DFT results

Y3Mg2Al (P4/mmm) / DFT-r2SCAN / formation energy -0.25 eV/atom